melt-quenched amorphous InGaZnO4 (quench rate 270 K/ps), In atom (neighbours O at 2.10, 2.11, 2.13, 2.15, 2.26 and 2.56 Å; nearest metal In at 3.08 Å), pristine, quenched model 1 | r²SCAN (remark: not checked against measurements; a learned potential made the glass) | initial-state In 1s binding-energy shift (relative to its element's mean in the defect-free film) -0.23 eV
amorphous In-Ga-O with In:Ga = 1:1, In atom (bonded to 5 O; 3.66 Å from the defect) at interstitial H (charge -1; as a hydroxyl; nearest metals Ga at 2.4 Å, Ga at 2.5 Å, In at 2.7 Å, In at 2.7 Å and Ga at 2.7 Å) | r²SCAN (remark: not checked against measurements; a learned potential made the glass; metals trap two of the electrons, and in HSE06 such forms are almost never as stable as charge +1; includes a lasting rearrangement of the glass; without the cell's charged background, about 0.2 eV higher per unit of positive charge; with the core hole its sign may differ) | initial-state In 1s binding-energy shift (relative to its element's mean in the defect-free film) -0.48 eV | initial-state In 1s binding-energy shift (relative to the same atom without the defect) 0.00 eV
amorphous In-Ga-Zn oxide (In:Ga:Zn = 4:2:3), In atom (with a share of the trapped electrons; neighbours O at 2.08, 2.20, 2.34 and 2.37 Å; nearest metal In at 2.94 Å; 1.63 Å from the defect) at an O vacancy (charge 0; the missing O was bonded to 3 In; nearest metals In at 1.6 Å, In at 2.0 Å, In at 2.2 Å, Ga at 3.0 Å and Zn at 3.2 Å) | r²SCAN (remark: not checked against measurements; a learned potential made the glass; with the core hole its sign may differ) | initial-state In 1s binding-energy shift (relative to its element's mean in the defect-free film) 0.22 eV | initial-state In 1s binding-energy shift (relative to the same atom without the defect) 0.54 eV
amorphous In-Ga-O with In:Ga = 3:1, In atom (neighbours O at 2.10, 2.10, 2.12, 2.17 and 2.21 Å; nearest metal In at 3.17 Å; 2.52 Å from the defect) at an O vacancy (charge +2; the missing O was bonded to 3 In and 1 Ga; nearest metals Ga at 1.9 Å, In at 2.3 Å, In at 2.5 Å, In at 2.5 Å and In at 3.4 Å) | r²SCAN (remark: not checked against measurements; a learned potential made the glass; includes a lasting rearrangement of the glass; without the cell's charged background, about 0.2 eV higher per unit of positive charge; with the core hole its sign may differ) | initial-state In 1s binding-energy shift (relative to its element's mean in the defect-free film) 0.23 eV | initial-state In 1s binding-energy shift (relative to the same atom without the defect) 0.62 eV
amorphous In-Zn oxide (In:Zn = 5:1), In atom (bonded to 5 O and 1 H; to 6 O without the defect; 2.01 Å from the defect) at an O vacancy holding two H (charge 0; as two H on metals; the missing O was bonded to 3 In; nearest metals In at 2.0 Å, In at 2.1 Å, In at 2.3 Å, In at 2.8 Å and In at 3.3 Å) | r²SCAN (remark: not checked against measurements; a learned potential made the glass; with the core hole its sign may differ) | initial-state In 1s binding-energy shift (relative to its element's mean in the defect-free film) 0.16 eV | initial-state In 1s binding-energy shift (relative to the same atom without the defect) 0.29 eV
amorphous In-Zn oxide (In:Zn = 1:1), In atom (bonded to 5 O; to 6 O without the defect; 2.31 Å from the defect) at an O vacancy (charge 0; the missing O was bonded to 1 In and 3 Zn; nearest metals Zn at 1.4 Å, Zn at 1.8 Å, Zn at 1.9 Å, In at 2.3 Å and Zn at 3.0 Å) | r²SCAN (remark: not checked against measurements; a learned potential made the glass; with the core hole its sign may differ) | initial-state In 1s binding-energy shift (relative to its element's mean in the defect-free film) -0.06 eV | initial-state In 1s binding-energy shift (relative to the same atom without the defect) 0.27 eV
amorphous In-Ga-Zn oxide (In:Ga:Zn = 3:2:1), In atom (with a share of the trapped electrons; neighbours O at 2.10, 2.27, 2.30, 2.39 and 2.47 Å; nearest metal In at 2.89 Å; 2.82 Å from the defect) at interstitial H (charge -1; as a hydroxyl; nearest metals Ga at 2.3 Å, Zn at 2.5 Å, Ga at 2.6 Å, In at 2.8 Å and In at 2.8 Å) | r²SCAN (remark: not checked against measurements; a learned potential made the glass; metals trap two of the electrons, and in HSE06 such forms are almost never as stable as charge +1; includes a lasting rearrangement of the glass; without the cell's charged background, about 0.2 eV higher per unit of positive charge; with the core hole its sign may differ) | initial-state In 1s binding-energy shift (relative to its element's mean in the defect-free film) 0.36 eV | initial-state In 1s binding-energy shift (relative to the same atom without the defect) -0.12 eV
amorphous In-Ga-O with In:Ga = 1:2, In atom (bonded to 5 O; 3.06 Å from the defect) at interstitial H (charge +1; as a hydroxyl; nearest metals Ga at 2.3 Å, In at 2.5 Å, Ga at 2.7 Å, Ga at 2.8 Å and In at 3.1 Å) | r²SCAN (remark: not checked against measurements; a learned potential made the glass; without the cell's charged background, about 0.2 eV higher per unit of positive charge; with the core hole its sign may differ) | initial-state In 1s binding-energy shift (relative to its element's mean in the defect-free film) 0.02 eV | initial-state In 1s binding-energy shift (relative to the same atom without the defect) -0.09 eV
amorphous In-Ga-Zn oxide (In:Ga:Zn = 2:1:1), In atom (with a share of the trapped electrons; neighbours O at 2.16, 2.18, 2.19, 2.23 and 2.65 Å; nearest metal In at 2.83 Å; 5.0 Å from the defect) at interstitial H (charge -1; as a hydroxyl; nearest metals Zn at 2.3 Å, In at 2.6 Å, In at 2.7 Å, In at 3.0 Å and In at 3.0 Å) | r²SCAN (remark: not checked against measurements; a learned potential made the glass; it may ionize in a larger cell; metals trap two of the electrons, and in HSE06 such forms are almost never as stable as charge +1; without the cell's charged background, about 0.2 eV higher per unit of positive charge; with the core hole its sign may differ) | initial-state In 1s binding-energy shift (relative to its element's mean in the defect-free film) -0.15 eV | initial-state In 1s binding-energy shift (relative to the same atom without the defect) -0.25 eV
amorphous In-Ga-Zn oxide (In:Ga:Zn = 2:3:1), In atom (bonded to 6 O; to 5 O without the defect; 3.56 Å from the defect) at an O vacancy holding one H (charge -1; as H on metal; the missing O was bonded to 2 In, 1 Ga and 1 Zn; nearest metals In at 1.5 Å, In at 1.8 Å, In at 2.6 Å, In at 2.8 Å and Ga at 3.4 Å) | r²SCAN (remark: not checked against measurements; a learned potential made the glass; metals trap two of the electrons, and in HSE06 such forms are almost never as stable as charge +1; without the cell's charged background, about 0.2 eV higher per unit of positive charge; with the core hole its sign may differ) | initial-state In 1s binding-energy shift (relative to its element's mean in the defect-free film) -0.03 eV | initial-state In 1s binding-energy shift (relative to the same atom without the defect) 0.01 eV
amorphous In-Ga-Zn oxide (In:Ga:Zn = 1:4:1), In atom (bonded to 5 O; to 6 O without the defect; 3.17 Å from the defect) at interstitial H (charge -1; as a hydroxyl; nearest metals Ga at 2.6 Å, In at 2.7 Å, In at 2.8 Å, In at 2.9 Å and Zn at 2.9 Å) | r²SCAN (remark: not checked against measurements; a learned potential made the glass; metals trap two of the electrons, and in HSE06 such forms are almost never as stable as charge +1; includes a lasting rearrangement of the glass; without the cell's charged background, about 0.2 eV higher per unit of positive charge; with the core hole its sign may differ) | initial-state In 1s binding-energy shift (relative to its element's mean in the defect-free film) -0.03 eV | initial-state In 1s binding-energy shift (relative to the same atom without the defect) 0.29 eV
amorphous In-Ga-Zn-O (In:Ga:Zn = 2:2:1), In atom (bonded to 6 O; 2.87 Å from the defect) at interstitial H (charge +1; as a hydroxyl; nearest metals Ga at 2.4 Å, Zn at 2.6 Å, In at 2.7 Å, Ga at 2.8 Å and In at 2.9 Å) | r²SCAN (remark: not checked against measurements; a learned potential made the glass; without the cell's charged background, about 0.2 eV higher per unit of positive charge; with the core hole its sign may differ) | initial-state In 1s binding-energy shift (relative to its element's mean in the defect-free film) 0.52 eV | initial-state In 1s binding-energy shift (relative to the same atom without the defect) 0.18 eV
amorphous In-Ga-Zn oxide (In:Ga:Zn = 3:1:1), In atom (with a share of the trapped electrons; neighbours O at 2.14, 2.15, 2.31 and 2.33 Å; nearest metal In at 3.04 Å; 2.55 Å from the defect) at interstitial H (charge -1; as a hydroxyl; nearest metals In at 2.5 Å, In at 2.6 Å, In at 2.7 Å, Zn at 2.8 Å and In at 2.8 Å) | r²SCAN (remark: not checked against measurements; a learned potential made the glass; metals trap two of the electrons, and in HSE06 such forms are almost never as stable as charge +1; includes a lasting rearrangement of the glass; without the cell's charged background, about 0.2 eV higher per unit of positive charge; with the core hole its sign may differ) | initial-state In 1s binding-energy shift (relative to its element's mean in the defect-free film) 0.25 eV | initial-state In 1s binding-energy shift (relative to the same atom without the defect) 0.28 eV
amorphous In-Ga-Zn-O (In:Ga:Zn = 5:1:3), In atom (bonded to 5 O; to 6 O without the defect; 3.77 Å from the defect) at interstitial H (charge -1; as a hydroxyl; nearest metals Ga at 2.4 Å, Ga at 2.6 Å, Zn at 2.6 Å, In at 2.7 Å and In at 2.8 Å) | r²SCAN (remark: not checked against measurements; a learned potential made the glass; it may ionize in a larger cell; metals trap two of the electrons, and in HSE06 such forms are almost never as stable as charge +1; includes a lasting rearrangement of the glass; without the cell's charged background, about 0.2 eV higher per unit of positive charge; with the core hole its sign may differ) | initial-state In 1s binding-energy shift (relative to its element's mean in the defect-free film) -0.19 eV | initial-state In 1s binding-energy shift (relative to the same atom without the defect) -0.62 eV
amorphous In-Ga-Zn-O (In:Ga:Zn = 5:1:6), In atom (with a share of the trapped electrons; neighbours O at 2.16, 2.19 and 2.21 Å; nearest metal Zn at 2.64 Å; 3.49 Å from the defect) at interstitial H (charge -1; as a hydroxyl; nearest metals Zn at 2.4 Å, Zn at 2.5 Å, Zn at 2.5 Å, Ga at 2.7 Å and In at 2.8 Å) | r²SCAN (remark: not checked against measurements; a learned potential made the glass; it may ionize in a larger cell; metals trap two of the electrons, and in HSE06 such forms are almost never as stable as charge +1; includes a lasting rearrangement of the glass; without the cell's charged background, about 0.2 eV higher per unit of positive charge; with the core hole its sign may differ) | initial-state In 1s binding-energy shift (relative to its element's mean in the defect-free film) 0.22 eV | initial-state In 1s binding-energy shift (relative to the same atom without the defect) 0.36 eV
amorphous In-Ga-Zn-O (In:Ga:Zn = 4:1:1), In atom (bonded to 6 O; 2.89 Å from the defect) at interstitial H (charge -1; as H on metal; nearest metals In at 1.8 Å, In at 2.0 Å, In at 2.9 Å, In at 3.0 Å and Ga at 3.0 Å) | r²SCAN (remark: not checked against measurements; a learned potential made the glass; usually not the lowest form at this charge; without the cell's charged background, about 0.2 eV higher per unit of positive charge; with the core hole its sign may differ) | initial-state In 1s binding-energy shift (relative to its element's mean in the defect-free film) 0.13 eV | initial-state In 1s binding-energy shift (relative to the same atom without the defect) 0.11 eV
amorphous In-Ga-Zn-O (In:Ga:Zn = 3:1:2), In atom (with a share of the trapped electrons; neighbours O at 2.15, 2.27, 2.29 and 2.35 Å; nearest metal Zn at 2.70 Å; 1.93 Å from the defect) at an O vacancy (charge 0; the missing O was bonded to 3 In and 1 Zn; nearest metals Zn at 1.6 Å, In at 1.9 Å, In at 2.5 Å, In at 2.9 Å and In at 3.1 Å) | r²SCAN (remark: not checked against measurements; a learned potential made the glass; it may ionize in a larger cell; with the core hole its sign may differ) | initial-state In 1s binding-energy shift (relative to its element's mean in the defect-free film) 0.33 eV | initial-state In 1s binding-energy shift (relative to the same atom without the defect) -0.21 eV
amorphous In2O3 (a-In2O3), In atom (bonded to 5 O; to 6 O without the defect; 4.00 Å from the defect) at interstitial H (charge -1; as a hydroxyl; nearest metals In at 2.6 Å, In at 2.7 Å, In at 2.7 Å, In at 2.8 Å and In at 2.9 Å) | r²SCAN (remark: not checked against measurements; a learned potential made the glass; it may ionize in a larger cell; metals trap two of the electrons, and in HSE06 such forms are almost never as stable as charge +1; without the cell's charged background, about 0.2 eV higher per unit of positive charge; with the core hole its sign may differ) | initial-state In 1s binding-energy shift (relative to its element's mean in the defect-free film) 0.37 eV | initial-state In 1s binding-energy shift (relative to the same atom without the defect) 0.45 eV
amorphous In-Ga-Zn-O (In:Ga:Zn = 1:1:2), In atom (bonded to 4 O and 1 H; to 4 O without the defect; 1.93 Å from the defect) at interstitial H (charge -1; as H on metal; nearest metals Zn at 1.8 Å, In at 1.9 Å, Zn at 2.9 Å, Ga at 3.0 Å and Zn at 3.2 Å) | r²SCAN (remark: not checked against measurements; a learned potential made the glass; usually not the lowest form at this charge; without the cell's charged background, about 0.2 eV higher per unit of positive charge; with the core hole its sign may differ) | initial-state In 1s binding-energy shift (relative to its element's mean in the defect-free film) -0.01 eV | initial-state In 1s binding-energy shift (relative to the same atom without the defect) -0.09 eV
amorphous In-Ga-O with In:Ga = 2:1, In atom (bonded to 6 O; to 7 O without the defect; 2.63 Å from the defect) at an O vacancy holding two H (charge +2; as one H on metal and a hydroxyl; the missing O was bonded to 4 In; nearest metals In at 2.1 Å, In at 2.2 Å, In at 2.3 Å, In at 2.6 Å and In at 3.6 Å) | r²SCAN (remark: not checked against measurements; a learned potential made the glass; without the cell's charged background, about 0.2 eV higher per unit of positive charge; with the core hole its sign may differ) | initial-state In 1s binding-energy shift (relative to its element's mean in the defect-free film) 0.21 eV | initial-state In 1s binding-energy shift (relative to the same atom without the defect) 0.00 eV
amorphous In-Ga-Zn-O (In:Ga:Zn = 1:3:6), In atom (neighbours O at 2.10, 2.12, 2.16, 2.19 and 2.35 Å; nearest metal Ga at 2.87 Å; 3.74 Å from the defect) at an O vacancy (charge +2; the missing O was bonded to 2 Ga and 1 Zn; nearest metals Ga at 1.8 Å, Zn at 2.0 Å, Ga at 2.7 Å, Zn at 3.0 Å and Zn at 3.5 Å) | r²SCAN (remark: not checked against measurements; a learned potential made the glass; includes a lasting rearrangement of the glass; without the cell's charged background, about 0.2 eV higher per unit of positive charge; with the core hole its sign may differ) | initial-state In 1s binding-energy shift (relative to its element's mean in the defect-free film) 0.64 eV | initial-state In 1s binding-energy shift (relative to the same atom without the defect) 0.44 eV
amorphous In-Zn-O with In:Zn = 1:2, In atom (with a share of the trapped electrons; neighbours O at 2.08, 2.09 and 2.14 Å; nearest metal Zn at 2.77 Å; 1.24 Å from the defect) at an O vacancy (charge 0; the missing O was bonded to 3 In and 1 Zn; nearest metals In at 1.2 Å, Zn at 2.1 Å, In at 2.3 Å, In at 3.1 Å and In at 3.2 Å) | r²SCAN (remark: not checked against measurements; a learned potential made the glass; the structure isn't a minimum in HSE06; with the core hole its sign may differ) | initial-state In 1s binding-energy shift (relative to its element's mean in the defect-free film) 0.07 eV | initial-state In 1s binding-energy shift (relative to the same atom without the defect) 0.28 eV